Computed values

| Crystal | Case | Theory | Remark | Hf 4f7/2 core ionization energy (relative to the vacuum level of the surface with no adsorbate, calibrated using one experimental peak) [eV] |
|---|---|---|---|---|
| fluorinated (-111) facet of m-HfO2 (θ_F = 18.3 nm⁻²) | surface Hf atom (bonded to 4 F and 4 O, and to N of the adsorbate; 2.5 Å below the adsorbate-free surface's top heavy atom) beside intact adsorbed benzotriazole, adsorbate coverage of 0.76 per nm² | HSE06 ΔSCF on r2SCAN+rVV10 geometries | its lab check passed, but had no case like this; the surface is metastable, as it has a lower form; its calibration, in a metal, may not carry over; a bond of the surface opens; less sure for a transition metal in a compound | 24.99 |